TaHfCo₃Ga (P6̄m2) by AM05 => enthalpy of formation -0.41 eV atom⁻¹